We ran EAM (force field) on Pt2AgCu4 (space group R3m) and found that its Hill shear modulus is 39.72 GPa, its isotropic Young's modulus in the Voigt–Reuss–Hill (VRH) scheme is 108.9 GPa, its C11 is 226.6 GPa, its C12 is 125.0 GPa, its C13 is 91.51 GPa and its C33 is 206.5 GPa. We ran MACE-MPA-0 (machine-learned potential) on Co3Fe2Pt (space group P3m1) and found that its Hill shear modulus is 67.11 GPa, its isotropic Young's modulus in the Voigt–Reuss–Hill (VRH) scheme is 179.8 GPa, its C11 is 337.4 GPa, its C12 is 143.2 GPa, its C13 is 106.1 GPa and its C33 is 300.6 GPa. When Ta3V7FeAl (space group P3m1) is calculated with SevenNet-0 (machine-learned potential), the Hill shear modulus is 41.99 GPa, the isotropic Young's modulus in the Voigt–Reuss–Hill (VRH) scheme is 118.2 GPa, the C11 is 266.2 GPa, the C12 is 186.1 GPa, the C13 is 179.9 GPa and the C33 is 281.1 GPa. We ran PET-MAD-S 1.6 (machine-learned potential) on Pb4CdS5 (space group R-3m) and found that its Hill shear modulus is 22.83 GPa, its isotropic Young's modulus in the Voigt–Reuss–Hill (VRH) scheme is 60.75 GPa, its C11 is 83.38 GPa, its C12 is 47.35 GPa, its C13 is 47.37 GPa and its C33 is 87.55 GPa. We ran MEAM (force field) on FeCo4Ni2 (space group R3m) (remark: doubtful: the cell isn't fully relaxed) and found that its Hill shear modulus is 90.90 GPa, its isotropic Young's modulus in the Voigt–Reuss–Hill (VRH) scheme is 239.6 GPa, its C11 is 334.0 GPa, its C12 is 146.3 GPa, its C13 is 162.2 GPa and its C33 is 370.3 GPa. When TiCoCu (space group I4mm) is calculated with MACE-MPA-0 (machine-learned potential), the Hill shear modulus is 65.66 GPa, the isotropic Young's modulus in the Voigt–Reuss–Hill (VRH) scheme is 174.8 GPa, the C11 is 215.4 GPa, the C12 is 167.5 GPa, the C13 is 120.1 GPa and the C33 is 307.5 GPa. When Mg3SnPb2As3Sb3 (space group Cm) is calculated with PET-MAD-S 1.6 (machine-learned potential), the Hill shear modulus is 15.11 GPa, the isotropic Young's modulus in the Voigt–Reuss–Hill (VRH) scheme is 39.89 GPa, the ν (Hill average) is 0.320, the longitudinal acoustic velocity (polycrystalline average) is 3.321 km s⁻¹, the shear sound speed (polycrystalline) is 1.708 km s⁻¹ and the θ_D^el is 179.4 K. We ran Stillinger-Weber (force field) on Hg7S5SeTe (space group R3m) and found that its Hill shear modulus is 20.45 GPa, its isotropic Young's modulus in the Voigt–Reuss–Hill (VRH) scheme is 55.20 GPa, its C11 is 88.36 GPa, its C12 is 48.57 GPa, its C13 is 44.91 GPa and its C33 is 95.73 GPa. When YScCS (space group P63mc) is calculated with r2SCAN, the Hill shear modulus is 83.06 GPa, the isotropic Young's modulus in the Voigt–Reuss–Hill (VRH) scheme is 202.6 GPa, the C11 is 227.8 GPa, the C12 is 72.69 GPa and the C13 is 56.23 GPa. When Ca2ZrTiO6 (space group P4/mmm) is calculated with rigid-ion Morse (force field), the Hill shear modulus is 101.4 GPa, the isotropic Young's modulus in the Voigt–Reuss–Hill (VRH) scheme is 256.2 GPa, the C11 is 372.3 GPa, the C12 is 80.07 GPa, the C13 is 87.51 GPa and the C33 is 370.3 GPa. We ran rVV10 on C6F4BrNO (space group P21) and found that its Hill shear modulus is 4.63 GPa, its isotropic Young's modulus in the Voigt–Reuss–Hill (VRH) scheme is 12.28 GPa and its ν (Hill average) is 0.327. When HfGeSi4N8 (space group Pm) is calculated with MACE-MPA-0 (machine-learned potential), the Hill shear modulus is 72.11 GPa, the isotropic Young's modulus in the Voigt–Reuss–Hill (VRH) scheme is 192.3 GPa, the ν (Hill average) is 0.333, the longitudinal acoustic velocity (polycrystalline average) is 7.786 km s⁻¹, the shear sound speed (polycrystalline) is 3.893 km s⁻¹ and the θ_D^el is 570.2 K. We ran PET-OMat-S (machine-learned potential) on Ti4CrMoPt2 (space group P4/mmm) and found that its Hill shear modulus is 57.74 GPa, its isotropic Young's modulus in the Voigt–Reuss–Hill (VRH) scheme is 155.9 GPa, its C11 is 264.0 GPa, its C12 is 125.9 GPa, its C13 is 122.1 GPa and its C33 is 289.8 GPa. We ran PBEsol on MgZn4S3Se2 (space group Imm2) and found that its Hill shear modulus is 27.30 GPa, its isotropic Young's modulus in the Voigt–Reuss–Hill (VRH) scheme is 72.27 GPa, its ν (Hill average) is 0.324, its longitudinal acoustic velocity (polycrystalline average) is 4.963 km s⁻¹ and its shear sound speed (polycrystalline) is 2.534 km s⁻¹. When Mg3Cu2Zn2P4 (space group P-3m1) is calculated with PET-MAD-S 1.6 (machine-learned potential), the Hill shear modulus is 29.24 GPa, the isotropic Young's modulus in the Voigt–Reuss–Hill (VRH) scheme is 78.72 GPa, the C11 is 174.0 GPa, the C12 is 86.88 GPa, the C13 is 37.58 GPa and the C33 is 123.8 GPa. We ran SevenNet-0 (machine-learned potential) on CsBaH3 (space group Pm-3m) and found that its Hill shear modulus is 9.70 GPa, its isotropic Young's modulus in the Voigt–Reuss–Hill (VRH) scheme is 23.43 GPa, its C11 is 25.74 GPa, its C12 is 7.15 GPa, its C44 is 9.98 GPa and its ν (Hill average) is 0.207. When silicon tetrafluoride (space group I-43m) is calculated with vdW-DF-cx, the Hill shear modulus is 3.74 GPa, the isotropic Young's modulus in the Voigt–Reuss–Hill (VRH) scheme is 9.65 GPa, the C11 is 9.20 GPa, the C12 is 6.91 GPa and the C44 is 7.78 GPa. When Sc2Pt6B (space group Fm-3m) is calculated with PET-MAD-S 1.6 (machine-learned potential) (remark: doubtful: the cell is unstable against strain in DFT), the Hill shear modulus is 35.66 GPa, the isotropic Young's modulus in the Voigt–Reuss–Hill (VRH) scheme is 100.4 GPa, the C11 is 283.4 GPa, the C12 is 128.8 GPa, the C44 is 19.98 GPa and the ν (Hill average) is 0.407. When Ca2Y3TiO8 (space group Cm) is calculated with MACE-MPA-0 (machine-learned potential), the Hill shear modulus is 52.70 GPa, the isotropic Young's modulus in the Voigt–Reuss–Hill (VRH) scheme is 138.4 GPa, the ν (Hill average) is 0.313, the longitudinal acoustic velocity (polycrystalline average) is 6.524 km s⁻¹, the shear sound speed (polycrystalline) is 3.404 km s⁻¹ and the θ_D^el is 474.7 K. We ran EAM (force field) on Ta4W5 (space group P-3m1) and found that its Hill shear modulus is 109.9 GPa, its isotropic Young's modulus in the Voigt–Reuss–Hill (VRH) scheme is 287.3 GPa, its C11 is 405.7 GPa, its C12 is 178.6 GPa, its C13 is 165.0 GPa and its C33 is 409.4 GPa. We ran PBEsol on MgCdHg2Se4 (space group Pmm2) and found that its Hill shear modulus is 14.52 GPa, its isotropic Young's modulus in the Voigt–Reuss–Hill (VRH) scheme is 39.73 GPa, its ν (Hill average) is 0.368, its longitudinal acoustic velocity (polycrystalline average) is 3.322 km s⁻¹, its shear sound speed (polycrystalline) is 1.516 km s⁻¹ and its θ_D^el is 167.4 K. We ran vdW-DF-cx on WO2 (space group R3m) and found that its Hill shear modulus is 68.63 GPa, its isotropic Young's modulus in the Voigt–Reuss–Hill (VRH) scheme is 171.4 GPa, its C11 is 561.2 GPa, its C12 is 187.8 GPa and its C13 is 14.85 GPa. We ran SevenNet-l3i5 (machine-learned potential) on Sc2NO (space group R-3m) and found that its Hill shear modulus is 99.59 GPa, its isotropic Young's modulus in the Voigt–Reuss–Hill (VRH) scheme is 250.3 GPa, its C11 is 304.6 GPa, its C12 is 104.9 GPa, its C13 is 108.6 GPa and its C33 is 290.7 GPa. We ran PET-OMat-S (machine-learned potential) on CsTlCu2Br4 (space group I222) and found that its Hill shear modulus is 1.95 GPa, its isotropic Young's modulus in the Voigt–Reuss–Hill (VRH) scheme is 5.35 GPa, its ν (Hill average) is 0.372, its longitudinal acoustic velocity (polycrystalline average) is 1.486 km s⁻¹, its shear sound speed (polycrystalline) is 0.671 km s⁻¹ and its θ_D^el is 67.25 K. We ran MACE-MPA-0 (machine-learned potential) on Mg2ScIn3 (space group Cmmm) and found that its Hill shear modulus is 25.22 GPa, its isotropic Young's modulus in the Voigt–Reuss–Hill (VRH) scheme is 65.14 GPa, its ν (Hill average) is 0.291, its longitudinal acoustic velocity (polycrystalline average) is 3.998 km s⁻¹, its shear sound speed (polycrystalline) is 2.169 km s⁻¹ and its θ_D^el is 254.8 K. When BaAuF5 (space group P-1) is calculated with PBEsol, the Hill shear modulus is 8.42 GPa, the isotropic Young's modulus in the Voigt–Reuss–Hill (VRH) scheme is 21.27 GPa, the ν (Hill average) is 0.264, the longitudinal acoustic velocity (polycrystalline average) is 2.242 km s⁻¹ and the shear sound speed (polycrystalline) is 1.270 km s⁻¹. When Sr2Ca2Sb2S (space group I4/mmm) is calculated with PET-OMAD-S (machine-learned potential), the Hill shear modulus is 25.58 GPa, the isotropic Young's modulus in the Voigt–Reuss–Hill (VRH) scheme is 63.14 GPa, the C11 is 94.86 GPa, the C12 is 11.26 GPa, the C13 is 13.85 GPa and the C33 is 88.54 GPa. When TaNb2Co8Al (space group R3m) is calculated with MACE-MPA-0 (machine-learned potential), the Hill shear modulus is 70.46 GPa, the isotropic Young's modulus in the Voigt–Reuss–Hill (VRH) scheme is 191.0 GPa, the C11 is 324.7 GPa, the C12 is 177.0 GPa, the C13 is 166.9 GPa and the C33 is 316.0 GPa. When Nb5Mn4Co (space group P4/mmm) is calculated with PET-OMat-S (machine-learned potential), the Hill shear modulus is 73.78 GPa, the isotropic Young's modulus in the Voigt–Reuss–Hill (VRH) scheme is 196.7 GPa, the C11 is 332.9 GPa, the C12 is 119.6 GPa, the C13 is 139.1 GPa and the C33 is 307.7 GPa. We ran r2SCAN on titanium dioxide (space group P42/mnm) (with the lattice vectors of SnO2) and found that its Hill shear modulus is 84.72 GPa, its isotropic Young's modulus in the Voigt–Reuss–Hill (VRH) scheme is 200.2 GPa, its C11 is 158.0 GPa, its C12 is 38.19 GPa and its C13 is 87.67 GPa. In the lab, unstrained TiO2 (rutile, P42/mnm) shows a shear modulus of 111.5 GPa (polycrystal, 298 K), a Young's modulus of 283 GPa (ceramic), a C11 of 271.43 GPa (single crystal, 298 K), a C12 of 177.96 GPa (single crystal, 298 K) and a C13 of 149.57 GPa (single crystal, 298 K). We ran SevenNet-0 (machine-learned potential) on CoAuInSb (space group P2/m) and found that its Hill shear modulus is 21.91 GPa, its isotropic Young's modulus in the Voigt–Reuss–Hill (VRH) scheme is 60.43 GPa, its ν (Hill average) is 0.379, its longitudinal acoustic velocity (polycrystalline average) is 3.333 km s⁻¹, its shear sound speed (polycrystalline) is 1.472 km s⁻¹ and its θ_D^el is 181.6 K. We ran PET-OMat-S (machine-learned potential) on WCrMn (space group Imma) and found that its Hill shear modulus is 74.18 GPa, its isotropic Young's modulus in the Voigt–Reuss–Hill (VRH) scheme is 202.0 GPa, its ν (Hill average) is 0.362, its longitudinal acoustic velocity (polycrystalline average) is 5.212 km s⁻¹, its shear sound speed (polycrystalline) is 2.426 km s⁻¹ and its θ_D^el is 348.0 K.